Simulation summary

1. L21 Co2ZnGe, (110)-oriented surface: RPBE (remark: on (110), S nearest to Co, H to Zn) RPBE energy barrier for dissociative chemisorption of H2S(g) 0.04 eV
2. NdPd2Ge in Pnma, (101) surface: RPBE (remark: on (101), with the saddle 0.37 eV below the gas) RPBE energy barrier for dissociative chemisorption of H2S(g) 0.00 eV
3. LuNiGe2 in #71, (105)-oriented surface: RPBE (remark: on (105), with the saddle 0.13 eV below the gas) RPBE energy barrier for dissociative chemisorption of H2S(g) 0.00 eV